Computed values

Pb4Zr3TiO12 (space group Pm) was studied in r2SCAN, where its volume equals 14.2 Å³ per atom.